Computed values

r²SCAN ΔSCF on r²SCAN+rVV10 geometries run on adsorbate-free Ru(0001), surface Ru atom (bonded to 9 Ru, and to O and C of the adsorbate; level with the adsorbate-free surface's top heavy atom; one of 2 alike) beside the adsorbed product of the step Ru(dmbd)(CO)3 → Ru(dmbd)(CO)2* + CO* (dmbd = 2,3-dimethylbutadiene), adsorbed at a surface density of 0.99 × 10¹⁴ per cm² (remark: its lab check passed, but had no case like this; the product may have lower forms) finished: Ru 3d5/2 core-electron binding energy (CEBE) from EF on a scale anchored to one measured line = 279.82 eV, EB(Ru 3d5/2) − EB(substrate Ru 3d5/2) = -0.18 eV, initial-state part of BE(Ru 3d5/2) − BE(substrate Ru 3d5/2) = -0.11 eV, final-state (screening) contribution to the Ru 3d5/2 binding energy shift from the substrate line = -0.07 eV
r²SCAN ΔSCF on r²SCAN+rVV10 geometries run on clean RuAl(110) surface, surface Ru atom (bonded to 6 Al and 4 Ru, and to O and C of the adsorbate; 0.1 Å above the adsorbate-free surface's top heavy atom) beside reacted Co(CO)3(NO) (split into C2CoNO3 (on Al and Ru) and CO (on Ru)), adsorbed at a surface density of 1.00 × 10¹⁴ per cm² (remark: its lab check passed, but had no case like this; its calibration, in a metal, may not carry over; other products may be lower) finished: Ru 3d5/2 core-electron binding energy (CEBE) from EF on a scale anchored to one measured line = 278.76 eV